Simulation summary

Formula, Space group, Case, measured, Functional, Remark, Result
HfTiO4, I-4m2, "(100) surface, 3.9 Å film", -, PW91, doubtful: it includes the strain energy of another functional's geometry, surface energy γ 0.64 J/m^2
NbTi₃Si₄, #47, "neutral Nb vacancy, 32-atom cell", -, PBE, -, mean radial shift ⟨Δr⟩ of the defect's first neighbours (negative if inward) -0.069 Å; maximum change in position of a host atom 0.125 Å
LiNiO2, I41/amd, "(001) surface, 8.3 Å film", -, r2SCAN, doubtful: it includes the strain energy of another functional's geometry, surface energy γ 1.59 J/m^2
ordered In₀.₅Ga₀.₅Se₀.₅Te₀.₅, #8, -, -, HSE06@PBE, -, "theoretical direct gap Eg,dir 0.821 eV"
TaNbAsP, Imm2, "Sn substituting for As, 11.1% Sn", -, PBEsol, -, "unit-cell edge length a 3.355 Å; unit-cell edge length b 3.431 Å; cell parameter along the c axis 11.45 Å; ⟨dNN⟩ (dopant site, 6-fold coordination) 2.690 Å; change in average atomic volume 1.140 %"
PtCuAl3, P3m1, "neutral Cu-on-Al antisite (next to 3 Cu and 3 Pt), 30-atom cell, from the pure elements", -, LDA, doubtful: it includes the strain energy of another functional's geometry, formation enthalpy 0.74 eV
Zr₂NbC₂N, #164, "(101̄0)-oriented surface, 5.6 Å film", -, PBEsol, -, mean NN distance 2.096 Å; vertical distance between the film's topmost and bottommost nuclei 4.295 Å; closest atom–atom distance 2.045 Å
TaMoN₂, #25, -, -, PET-OMAD-S (machine-learned potential), -, formation enthalpy -0.97 eV/atom
SnSeTe, #156, -, -, PBE+D3(BJ), -, cell volume per atom 27.1 Å^3/atom
ZrNb₃B₈, #191, -, -, r2SCAN, -, mean density of states in a window of roughly ±0.4 eV centred on EF 0.290 states/eV per atom
HfZrSSe3, P3m1, "Bi substituting for Se (site 1 of 3), 1 in 12", -, HSE06, "doubtful: the moment doesn't fit the electron count, so bands are partly filled on this k-mesh", theoretical highest occupied to lowest unoccupied eigenvalue gap 0.000 eV; total magnetization of the cell 0.500 Bohr magnetons; largest atomic spin magnetic moment 0.072 Bohr magnetons
D03 TaW₃, -, "(110)-oriented surface, 9.0 Å film", -, PBEsol, -, surface energy γ 3.43 J/m^2
SnSiO4, P21, -, -, SevenNet-0+D3(BJ) (machine-learned potential), doubtful: it relaxed to a cell whose proportions differ from the given one's by over 8%, formation enthalpy -2.13 eV/atom
ordered Hf₀.₅Ti₀.₅Si₂, #38, "neutral Hf vacancy, 30-atom cell, from the pure elements", -, PBEsol, -, formation enthalpy 3.20 eV
ordered Ge₀.₈Si₀.₂, #166, "Al dopant on a Si site, 1 in 14", "undoped Ge0.8Si0.2 (alloy, Fd-3m): band gap = 0.86 eV (single crystal)", r2SCAN+rVV10, -, theoretical max. energy gap near EF 0.618 eV; theoretical highest occupied to lowest unoccupied eigenvalue gap 0.000 eV
ZrGa₂, #65, -, -, PBE, -, formation enthalpy -0.58 eV/atom
ordered Ba₀.₅SrCa₁.₅Hg₂, #6, -, -, MACE-MPA-0 (machine-learned potential), -, formation enthalpy -0.44 eV/atom
MgLaGa, #157, "neutral Mg antisite on the La site, 27-atom cell, from the pure elements", -, PBEsol, -, formation enthalpy 1.08 eV
TiIrSi₂, #11, "(010)-oriented surface, 8.0 Å film", -, PBE, doubtful: it includes the strain energy of another functional's geometry, surface energy γ 1.25 J/m^2
HfSeTe, P3m1, -, -, PBE+D3(BJ), -, cell volume per atom 26.4 Å^3/atom
ordered Sn₀.₅Ge₀.₅Se, #11, "2D slab, 1 layer", -, LDA, -, orientationally averaged effective hole mass (harmonic average) 0.195 m0
ordered Ga₀.₇₅Al₀.₂₅As, #8, "(010)-oriented surface, 8.1 Å film", "Ga0.75Al0.25As (alloy, F-43m): band gap = 1.81 eV (film, 300 K, direct, reflectivity)", HSE06@PBE, -, "theoretical direct gap Eg,dir 2.137 eV"
ZrTi2H3, Ama2, -, -, PBEsol, -, mean density of states in a window of roughly ±0.4 eV centred on EF 0.650 states/eV per atom
ordered In₀.₅Ga₀.₅As₀.₅Sb₀.₅, #160, "neutral In vacancy, 28-atom cell, from the pure elements", -, PBEsol, -, formation enthalpy 2.97 eV